MACE-MPA-0 (machine-learned potential) gives Mg2ZrO4 (space group C2/m) a G_Hill of 60.04 GPa, a VRH Young's modulus of 156.3 GPa, a Hill-averaged Poisson ratio of 0.302, a polycrystalline longitudinal sound velocity of 7.675 km/s, a transverse sound velocity v_t of the polycrystalline aggregate of 4.090 km/s and a Debye temperature from elastic constants of 571.7 K.